Task: estimate the GGA-PBEsol result for CaSc3 (P-6m2).
Answer: formation enthalpy 0.12 eV/atom

Task: estimate the r²SCAN result for LaPt3Al2 (P6/mmm).
Answer: formation enthalpy -1.20 eV/atom

Task: estimate the LAK result for BeZnI3Br (P1) (remark: doubtful: it includes the strain energy of another functional's geometry).
Answer: formation enthalpy -0.94 eV/atom

Task: estimate the HSE result for ordered PbS0.2Se0.4Te0.4 (R3m).
Answer: formation enthalpy -0.53 eV/atom

Task: estimate the HSE result for MgLuCu3Ag (R3m).
Answer: formation enthalpy -0.20 eV/atom

Q: What does MS1 give for Au3BiS4 (I-42m)?
A: The formation enthalpy is 0.17 eV/atom.

Q: What does PET-OMat-S (machine-learned potential) give for Cd6MgTe7 (R3m)?
A: The formation enthalpy is -0.52 eV/atom.

Task: estimate the PET-MAD-S 1.6 (machine-learned potential) result for ordered AuBS0.5TeSe0.5 (C2).
Answer: formation enthalpy 0.04 eV/atom

Q: What does GGA-PBEsol give for ordered Mg0.75Zn0.25Te (P-43m)?
A: The formation enthalpy is -0.71 eV/atom.

Q: What does HSE give for MgPb3Sn2Te6 (C2/m) (remark: doubtful: it includes the strain energy of another functional's geometry)?
A: The formation enthalpy is -0.47 eV/atom.

Q: What does LAK give for ordered VSi0.5Ge0.5 (P21) (remark: doubtful: it includes the strain energy of another functional's geometry)?
A: The formation enthalpy is -0.29 eV/atom.

Q: What does r2SCAN+SOC give for ZrPt2 (Immm)?
A: The formation enthalpy is -1.04 eV/atom.

Task: estimate the revTPSS result for CoNiGeSi3 (R3m) (remark: doubtful: it includes the strain energy of another functional's geometry).
Answer: formation enthalpy -0.44 eV/atom

Q: What does SCAN give for ScPdGa (Cmcm) (remark: doubtful: it includes the strain energy of another functional's geometry)?
A: The formation enthalpy is -0.93 eV/atom.

Q: What does MACE-MPA-0 (machine-learned potential) give for SrGaAlS4 (P4/nbm)?
A: The formation enthalpy is -1.31 eV/atom.

Q: What does r²SCAN give for PdCuS2 (Pmna)?
A: The formation enthalpy is -0.37 eV/atom.

Task: estimate the LAK result for BeCd3Se2Te2 (Cmm2) (remark: doubtful: it includes the strain energy of another functional's geometry).
Answer: formation enthalpy -0.62 eV/atom

Task: estimate the RPA@r2SCAN result for CsLi2P (R-3m) (remark: doubtful: it includes the strain energy of another functional's geometry).
Answer: formation enthalpy -0.67 eV/atom

Q: What does RPA@r2SCAN give for ZnGa2SiP4 (I-42m)?
A: The formation enthalpy is -0.46 eV/atom.

Q: What does PET-OMAD-S (machine-learned potential) give for HfGeS (P4/nmm)?
A: The formation enthalpy is -1.18 eV/atom.

Q: What does GGA-PBEsol give for Sn2V2CGe3 (Pmm2)?
A: The formation enthalpy is 0.53 eV/atom.

Task: estimate the HSE result for In2SnBi2 (C2/m) (remark: doubtful).
Answer: formation enthalpy 0.06 eV/atom

Task: estimate the PET-OMat-S (machine-learned potential) result for Ga3Al2Bi4Sb (P1).
Answer: formation enthalpy 0.03 eV/atom

Q: What does DFT-LDA give for ordered Hg0.5Zn0.5Se (Pmc21)?
A: The formation enthalpy is -0.43 eV/atom.

Q: What does GGA-PBEsol give for W2IrNi (Pmmm)?
A: The formation enthalpy is -0.12 eV/atom.

Q: What does rSCAN give for Cr3SnGe2 (P6/mmm) (remark: doubtful: it includes the strain energy of another functional's geometry)?
A: The formation enthalpy is 0.24 eV/atom.

Task: estimate the r²SCAN result for Na3Sr3AsSb2 (P-62m).
Answer: formation enthalpy -1.04 eV/atom

Q: What does r²SCAN give for Al3BN2P2 (Pm)?
A: The formation enthalpy is -0.82 eV/atom.

Q: What does HSE give for Sr2SbI (R-3m)?
A: The formation enthalpy is -1.52 eV/atom.

Task: estimate the HSE result for CdSnPAs (I212121).
Answer: formation enthalpy -0.17 eV/atom

Q: What does GGA-PBEsol give for MgRh3B (P63/mmc)?
A: The formation enthalpy is -0.37 eV/atom.

Task: estimate the r²SCAN result for Rb2LiGaF6 (Fm-3m).
Answer: formation enthalpy -3.09 eV/atom